* clean Mo(110), F atom (bonded to 3 Mo of the surface) of reacted CF2 (split into CF (on Mo) and F (on Mo)), coverage 0.89 × 10¹⁴ cm⁻²: PBEsol ΔSCF on r²SCAN+rVV10 geometries (remark: its lab check passed, but had no case like this; other products may be lower) core-level F 1s binding energy (from the Fermi level, calibrated to one measured line) 684.72 eV
* hydroxylated monoclinic HfO2(-111), with 2.3 terminal OH and 2.3 bridging OH per nm², F atom (in F5Mo; bonded to Mo, and to Hf of the surface; one of 3 alike) of the adsorbed product of the step O-H* + MoF6 → O-MoF5* + HF, coverage 0.76 per nm²: r²SCAN ΔSCF on r²SCAN+rVV10 geometries (remark: its lab check passed, but had no case like this; the product may have lower forms) core-level F 1s binding energy (from the vacuum level of the adsorbate-free surface, calibrated to one measured line) 689.95 eV
* amorphous Al₂O₃ with a surface OH density of 7.2 nm⁻², F atom (bonded to Ta, and to Al of the surface) of intact adsorbed TaF5, coverage 0.90 × 10¹⁴ cm⁻²: r²SCAN ΔSCF on r²SCAN+rVV10 geometries (remark: its lab check passed, but had no case like this; one small patch, and a learned potential made the glass; the surface is metastable, as it has a lower form; a bond of the surface opens) core-level F 1s binding energy (from the vacuum level of the adsorbate-free surface, calibrated to one measured line) 690.22 eV
* bare a-InGaZnO₄, F atom (in C5HF6O2; bonded to C; one of 6 alike) of reacted hexafluoroacetylacetone (enol) (split into C5HF6O2 (on In and Zn) and H (on O)), coverage 0.86 × 10¹⁴ cm⁻²: r²SCAN ΔSCF on r²SCAN+rVV10 geometries (remark: its lab check passed, but had no case like this; one small patch, and a learned potential made the glass; other products may be lower) core-level F 1s binding energy (from the vacuum level of the adsorbate-free surface, calibrated to one measured line) 693.76 eV
* clean Co(0001), F atom (in F5Mo; bonded to Mo) of reacted MoF6 (split into F5Mo (on Co) and F (on Co)), coverage 1.19 × 10¹⁴ cm⁻²: RPBE ΔSCF on r²SCAN+rVV10 geometries (remark: its lab check passed, but had no case like this; other products may be lower) core-level F 1s binding energy (from the Fermi level, calibrated to one measured line) 683.57 eV
* clean TiN(100) surface, F atom (bonded to Ti of the surface) of reacted hexafluoroacetylacetone (enol) (split into C5H2F5O2 (on Ti) and F (on Ti)), coverage 0.86 × 10¹⁴ cm⁻²: RPBE ΔSCF on r²SCAN+rVV10 geometries (remark: its lab check passed, but had no case like this; other products may be lower) core-level F 1s binding energy (from the Fermi level, calibrated to one measured line) 683.83 eV
* 0.25 ML O(fcc)/Ir(111)-(2×2), F atom (bonded to C; one of 5 alike) of intact adsorbed hexafluorobutadiene, coverage 0.98 × 10¹⁴ cm⁻²: RPBE ΔSCF on r²SCAN+rVV10 geometries (remark: its lab check passed, but had no case like this; at best metastable, as a reacted form is lower; a bond of the surface opens) core-level F 1s binding energy (from the Fermi level, calibrated to one measured line) 686.01 eV
* bare Si(100), with buckled dimers (p(2×2)), F atom (in F3Si; bonded to Si; one of 3 alike) of reacted SiF4 (split into F3Si (on Si) and F (on Si)), coverage 0.85 per nm²: r²SCAN ΔSCF on r²SCAN+rVV10 geometries (remark: its lab check passed, but had no case like this; other products may be lower) core-level F 1s binding energy (from the vacuum level of the adsorbate-free surface, calibrated to one measured line) 691.78 eV
* O(2×2)/Ru(0001) surface with hcp-site O at 1/4 ML coverage, F atom (bonded to Ru of the surface) of intact adsorbed ClF3, coverage 0.99 × 10¹⁴ cm⁻²: RPBE ΔSCF on r²SCAN+rVV10 geometries (remark: its lab check passed, but had no case like this; partly dissociated, with a bond stretched by over 18%; at best metastable, as a reacted form is lower) core-level F 1s binding energy (from the Fermi level, calibrated to one measured line) 682.64 eV
* β-Si3N4(0001) with 6.0 NH2 and 6.0 NH per nm², F atom (bonded to Si; F-Si 1.59 Å; one of 2 alike) of intact adsorbed SiF4, coverage 0.67 per nm²: PBEsol ΔSCF on r²SCAN+rVV10 geometries (remark: its lab check passed, but had no case like this) core-level F 1s binding energy (from the vacuum level of the adsorbate-free surface, calibrated to one measured line) 690.41 eV
* TiO₂(110) (rutile, fluorinated, 5.2 terminal F nm⁻² + 5.2 bridging F nm⁻²), surface F atom (bonded to 2 Ti; 0.6 Å below the surface's top heavy atom; one of 6 alike): r²SCAN ΔSCF on r²SCAN+rVV10 geometries (remark: its lab check passed, but had no case like this; one of several forms of this termination; the surface is metastable, as it has a lower form) core-level F 1s binding energy (from the vacuum level, calibrated to one measured line) 692.29 eV
* hydroxylated monoclinic ZrO2(-111), with 4.5 bridging OH per nm², F atom (in C2F3O2; bonded to C; one of 3 alike) of the adsorbed product of the step OH* + CF3COOH → O2CCF3* + H2O, coverage 0.75 per nm²: r²SCAN ΔSCF on r²SCAN+rVV10 geometries (remark: its lab check passed, but had no case like this; the product may have lower forms) core-level F 1s binding energy (from the vacuum level of the adsorbate-free surface, calibrated to one measured line) 693.10 eV